Simulation summary

formula & space group & case & functional & result \\
\hline
Y2AsSb & - & (11-20) slab, thickness: approx. 8 Å, indexing: ordered cell & GGA-PBEsol & unit-cell parameter a 7.218 Å; b-axis length 14.07 Å; nearest-neighbor distance averaged over all atoms 2.841 Å; vertical distance between the top and bottom atoms 6.467 Å \\
YLa17Mg9 & I4mm, #107 & - & r²SCAN & unit-cell parameter a 12.01 Å; c lattice constant 12.40 Å \\
CuYBaSe3 & Cmcm, #63 & - & r²SCAN & unit-cell parameter a 4.168 Å; b-axis length 14.02 Å; c lattice constant 10.65 Å \\
alpha-gallia & R-3c, #167 & Bi dopant on a Ga site, 1 out of 16 & HSE & unit-cell parameter a 5.058 Å; c lattice constant 13.55 Å; doped-site bond distance d_avg, averaged over the 6 nearest neighbours 2.281 Å; volume change per atom 3.915 % \\
Sc3Ti2TaN6 & C2/m & Nb substituting for Ti, 1 in 6 & GGA-PBEsol & unit-cell parameter a 5.321 Å; b-axis length 9.211 Å; c lattice constant 5.368 Å; doped-site bond distance d_avg, averaged over the 6 nearest neighbours 2.190 Å; volume change per atom 0.652 % \\
Hf2Au8Zn & Immm & - & r²SCAN & unit-cell parameter a 4.721 Å; b-axis length 6.597 Å; c lattice constant 12.73 Å; D_calc 16.73 g/cc; nearest-neighbor distance averaged over all atoms 2.702 Å; minimum nearest-neighbour distance 2.539 Å \\
PdLaMg2 & Cmcm, #63 & Cd dopant on a Mg site, 1 out of 12 & r²SCAN & unit-cell parameter a 4.339 Å; b-axis length 10.46 Å; c lattice constant 8.358 Å; doped-site bond distance d_avg, averaged over the 12 nearest neighbours 3.225 Å; volume change per atom -0.270 % \\
Zr2Hf2N3 & P-1, #2 & S dopant on a N site (next to 2 Hf and 4 Zr), 1 out of 12 & r²SCAN & unit-cell parameter a 3.278 Å; b-axis length 5.583 Å; c lattice constant 5.698 Å; doped-site bond distance d_avg, averaged over the 6 nearest neighbours 2.445 Å; volume change per atom 3.293 % \\
monoclinic aluminum orthoniobate & - & Cd dopant on a Nb site, 1 out of 6 & r²SCAN & unit-cell parameter a 12.20 Å; b-axis length 3.783 Å; c lattice constant 6.552 Å; doped-site bond distance d_avg, averaged over the 6 nearest neighbours 2.208 Å; volume change per atom 2.043 % \\
davemaoite (monocalcium silicate) & Pm-3m, #221 & Rh dopant on a Ca site, 1 out of 8 & GGA-PBEsol & unit-cell parameter a 3.570 Å; doped-site bond distance d_avg, averaged over the 12 nearest neighbours 2.536 Å; volume change per atom -0.034 % \\
Mg5P8 & C2/m, #12 & Be dopant on a Mg site (site 3 of 3), 1 out of 20 & r²SCAN & unit-cell parameter a 6.368 Å; b-axis length 11.12 Å; c lattice constant 7.003 Å; volume change per atom -0.848 % \\
BiNiAu & F-43m, #216 & Ag dopant on a Ni site, 1 out of 8 & r²SCAN & unit-cell parameter a 6.246 Å; doped-site bond distance d_avg, averaged over the 8 nearest neighbours 2.845 Å; volume change per atom 2.566 % \\